First-principles data

CH₃O* → CH₃* + O* on Al/Cu-terminated η2-CuAl(001) (axes b < c < a) by optB88-vdW//rev-vdW-DF2 (remark: not checked against measurements) → ΔrE for separately adsorbed species -1.02 eV
reaction Cu(cyclo[CCH2CH2CHCHCH2CH2CH])* → Cu* + cyclo[CCH2CH2CHCHCH2CH2CH]* on Al/Cu-terminated θ-CuAl2(101) by RPBE//rev-vdW-DF2 (remark: this method puts whole depositions too far uphill) → ΔrE for separately adsorbed species -0.30 eV
*CH₃C(O)₂CHC(O)O → *CH₃C(O)₂CHCO + *O over Rh(100) by optB88-vdW//rev-vdW-DF2 (remark: not checked against measurements) → ΔrE for separately adsorbed species -0.11 eV
the reaction Ir(EtCp)* → Ir* + (EtCp)* on Ir(100) by RPBE//rev-vdW-DF2 (remark: this method puts whole depositions too far uphill) → ΔrE for separately adsorbed species 0.51 eV
reaction Al(C₂H₅)I* → AlI* + C₂H₅* on Al-terminated D0₂₃-ZrAl₃(110) by RPBE//rev-vdW-DF2 (remark: this method puts whole depositions too far uphill) → ΔrE for separately adsorbed species 0.33 eV
otherwise clean Ge(001)-2×1, reaction CH3* → CH2* + H* (decomposition of an adsorbed fragment; the group's H moves to a surface Ge atom that is three or more bonds from its site) at the two atoms of one dimer (Ge-CH3 and Ge-H), 2.56 nm² cell by RPBE//r2SCAN+rVV10 (remark: not checked against measurements) → ΔE to the best-site product found 0.96 eV
*CH₃C(O)CHCHCHCH → *CH₂C(O)CHCHCHCH + *H over Pt(111) by RPBE//rev-vdW-DF2 (remark: not checked against measurements) → ΔrE for separately adsorbed species 0.16 eV
reaction of adsorbed Mo(NH₂)I₄ with adsorbed H to produce adsorbed Mo(NH₂)I₃ and HI on the Mo/N-terminated (001) surface of β-Mo₂N by optB88-vdW//rev-vdW-DF2 (remark: this method puts whole depositions too far uphill; close to its periodic image, so may depend on the cell's size; the program warned about an electronic state) → ΔrE for separately adsorbed species 1.10 eV
reaction Al(Me-amd)(C2H5)* → Al(Me-amd)* + C2H5* on Al-terminated NiAl(100), Me-amd: N,N'-dimethylacetamidinate by r2SCAN+rVV10//rev-vdW-DF2 (remark: this method puts whole depositions too far uphill) → ΔrE for separately adsorbed species 0.01 eV
porous methylated silica glass (SiCOH) containing two CH3 groups per three Si (modeled by Si₂₇C₁₈O₄₅H₅₄), reaction Si-CH3 + CH3OH → Si-OCH3 + CH4 of one molecule with one Si-CH3 bond, 3 typical bonds, averaged by PBE0-D3(BJ) on r2SCAN+rVV10 geometries (remark: the same calculation in r2SCAN+rVV10 missed its lab check on reaction energies; the glass is a bond-switching model) → reaction energy (relative to the gas-phase molecule and pristine glass, by-product in the gas phase, negative if exothermic) -1.12 eV
adsorbed ZrBr₂ reacting with adsorbed H to give adsorbed ZrBr plus adsorbed HBr on the ZrSi₂(021) surface (axes c < a < b) terminated by Si by optB88-vdW//rev-vdW-DF2 (remark: this method puts whole depositions too far uphill) → ΔrE for separately adsorbed species 2.08 eV
SiO₂(101) surface (α-cristobalite) bearing 4.9 OH/nm² as single silanols, reaction O-GaEt2* + O3 → O-GaEt(CH2CH2-OOOH)* (oxidant's insertion; following O-H* + GaEt3 → O-GaEt2* + C2H6; the grafted Ga is bonded to one O and one OH of the surface), 1.63 nm² supercell by HSE06-D3(BJ)//r2SCAN+rVV10 (remark: not checked against measurements) → ΔE_rxn from the separated reactants to the product -2.27 eV, product energy referenced to the separated reactants, at the energetically preferred site found -2.49 eV
the reaction cyclo[CH(SiH)CHCHCHCH]* → cyclo[CH(Si)CHCHCHCH]* + H* on Mo/Si-terminated tetragonal MoSi2(110) by RPBE//rev-vdW-DF2 (remark: not checked against measurements) → ΔrE for separately adsorbed species 0.09 eV
reaction Ru(chd)(CO)2* → Ru(chd)(CO)* + CO* on Al/Ru-terminated RuAl(110), chd: 1,3-cyclohexadiene by r2SCAN+rVV10//rev-vdW-DF2 (remark: this method puts whole depositions too far uphill; the slab's lower magnetic state isn't used) → ΔrE for separately adsorbed species -0.41 eV
GaF3(01-12) at its fivefold site, ligand transfer F* + GeCl4 → Cl* + GeFCl3, which hands Cl to a top Ga atom (originally bonded to 5 F), 2.01 nm² cell by HSE06-D3(BJ)//r2SCAN+rVV10 (remark: not checked against measurements; the ligand ends on another atom) → ΔE (most strongly bound state found → separated products) 1.13 eV
the reaction HCOOH* → HCOO* + H* on Ru(10-15) precovered with 8.9 CO per nm², 1.35 nm² cell by rev-vdW-DF2 (remark: not checked against measurements; the layer rearranges into a higher form than its reference, and a lower one may exist; the search may have missed a lower arrangement of the layer) → ΔrE for separately adsorbed species -0.47 eV